Computed values

2L-Nb2AgSe4 | r2SCAN+rVV10 (remark: this method failed a lab check: work of separation) | W_sep 0.409 J/m²
Pm-3m ThTe(110) on top of R-3m Sb2Te3(0001) | r2SCAN+rVV10 (remark: this method failed a lab check: work of separation) | ideal work of separation 0.97 J/m²